r2SCAN predicts that neutral interstitial O in Zn3Al5Au4 (P-42m, tetragonal) (24-atom supercell, referenced to the pure elements) (remark: doubtful: it includes the strain energy of another functional's geometry) has a ΔE_f of -2.32 eV.

MACE-MPA-0 (machine-learned potential) gives a neutral Sr monovacancy in SrBa2Si6 (P-1, triclinic) (36-atom supercell, referenced to the pure elements) a ΔE_f of 2.24 eV.

PBEsol gives a neutral O vacancy (next to 2 Ti and 1 Zr) in ZrTiO4 (Pmc21) (24-atom cell, from the pure elements) a ΔE_f of 5.56 eV.

PBE predicts that neutral antisite Sr on the Ca sublattice in ordered Sr0.5Ca0.5S0.5Te0.5 (R3m, rhombohedral) (28-atom supercell, referenced to the pure elements) has a ΔE_f of -0.06 eV.

PBEsol gives neutral interstitial B in CsCl-type AlNi (32-atom supercell, Al-rich conditions) a ΔE_f of 3.02 eV.

LDA predicts that a neutral Cl monovacancy in a sheet of CdCl2 (36-atom supercell, Cd-rich conditions) (remark: doubtful: it includes the strain energy of another functional's geometry) has a ΔE_f of 2.23 eV.

SevenNet-0 (machine-learned potential) gives neutral interstitial B in TaN (P-6m2, hexagonal) (biaxially strained by -2.4% in the (0001) plane, supercell of 36 atoms, nitrogen-rich) a ΔE_f of 2.52 eV.

PBE+D3 predicts that a neutral S vacancy (site 4 of 6) in MgZn5S6 (Cm) (36-atom cell, from the pure elements) (remark: doubtful: it includes the strain energy of another functional's geometry) has a ΔE_f of 4.06 eV.

r2SCAN predicts that a neutral Ti monovacancy in TaTiC2 (R-3m, rhombohedral) (28-atom supercell, referenced to the pure elements) has a ΔE_f of 6.42 eV.

SevenNet-0 (machine-learned potential) gives a neutral O monovacancy (3-fold site) in ordered Hf0.5Zr0.25Ti0.25O2 (I-42m, tetragonal) (24-atom supercell, referenced to the pure elements) a ΔE_f of 6.16 eV.

PET-OMAD-S (machine-learned potential) predicts that neutral interstitial H in TiS2 (P-3m1, trigonal) (27-atom supercell, S-rich conditions) (remark: doubtful: it includes the strain energy of another functional's geometry) has a ΔE_f of 0.16 eV.

r2SCAN predicts that neutral interstitial O in orthorhombic PtSi (Pnma, orthorhombic) (32-atom supercell, Pt-rich conditions) (remark: doubtful: it includes the strain energy of another functional's geometry) has a ΔE_f of -0.23 eV.